Formula & Space group & Case & Theory & Remark & Result \\
\hline
clean Mo(110) & - & reaction Ru(tmm)(CO)3 → Ru(tmm)(CO)2* + CO* (Ru(tmm)(CO)3 = tricarbonyl(trimethylenemethane)ruthenium) at a full inhibitor layer of trimethoxy(propyl)silane (bound by Si(nPr)(OMe)3 → SiC5H13O2* + CH2O* + ½ H2; 2.0 per nm²), slab cell with a surface area of 1.54 nm² & r²SCAN+rVV10 & not checked against measurements; from a constrained structure, not a true saddle; the inhibitors move aside, over an unknown barrier; the top may be a constrained point on the way into the layer & TS energy relative to separated reactants 0.44 eV; shift of the transition-state energy by the inhibitor, inhibited less uninhibited surface, each at its best site 5.79 eV \\
Mg & Im-3m & r2SCAN structure & hybrid DFT (HSE06) & the lattice has imaginary phonons at 295 K in one or more functionals & resistivity–mean free path product, constant-λ approximation 8.66 ×10⁻¹⁶ Ω m² \\
*CH3C(CH)N → *CH3C(C)N + *H on Al3Ta(110) (Al-terminated) & - & - & harmonic transition-state theory on optB88-vdW//rev-vdW-DF2 & the same calculation in rev-vdW-DF2 missed its lab check on barriers; no saddle, as the path falls straight to the products & log10 k$_f$(200 °C) in s⁻¹ -2.7; log10 k$_f$(300 °C) in s⁻¹ -0.2; log10 k$_f$(400 °C) in s⁻¹ 1.6; log₁₀(k_−1/s⁻¹), reverse step, per site with θ = 1 for each reacting adsorbate, T = 300 °C 2.7 \\
Sc-doped layered hexagonal GaN (16.7% of cation sites, layers held flat) & - & film constrained in plane to the (0001) net of the wurtzite phase, equibiaxial strain +2%, alloy modeled by one Ga$_{40}$Sc$_8$N$_{48}$ SQS & r²SCAN+rVV10 & not checked against measurements & energy difference from the wurtzite film, E − E$_{film}$(wurtzite) 346.0 meV per formula unit \\
layer of F adatoms on the (211) surface of Rh & - & lateral cell area: 1.07 nm² & optB88-vdW//rev-vdW-DF2 & the surface itself rearranges & adlayer formation energy per adsorbate at 15.0/nm², with gas-phase F$_2$ as the reference state -2.43 eV \\
third intermediate in the aqueous cleavage of the Si-Si bond of Si(OH)3-SiH3 (a cluster model of silicon) by water & - & 2 further explicit waters, in pure water, associative path; at this point: with the bond broken and a new group on the center & B3LYP-D4/C-PCM & a structure keeps a stray imaginary mode & r(Si–Si_leaving) 4.155 Å \\
gas-phase reaction vtms → Si(CH2)(CH3)2 + C2H4 & - & vtms: vinyltrimethylsilane, SiC5H12 & PBE0-D3(BJ) & the same calculation in ωB97M-V missed its lab check on main-group barriers & enthalpy of activation at 298 K for a single step 343.5 kJ mol⁻¹; entropy of activation at 298 K and 1 bar for a single step 5 J/(mol K) \\
a-Ta$_2$O$_5$ (4.7 OH/nm²) & - & reaction O-H* + hexyne → O-(hexyne·H)* (hexyne = 3-hexyne), slab cell with a surface area of 1.27 nm² & r²SCAN+rVV10 & one patch of a glass that a learned potential made; the saddle may be that of another motion; the slab has a lower form & d$_{TS}$(H–C) of the bond formed in the reaction 1.12 Å; d$_{TS}$(C–O) of the bond formed in the reaction 2.75 Å; d$_{TS}$(O–H) of the bond cleaved in the reaction 1.93 Å; lower bound on the magnitude of the imaginary vibrational frequency at the transition state 96 1/cm; ΔE$_{ZPE}$ of the transition state with respect to the isolated reactants 0.00 eV \\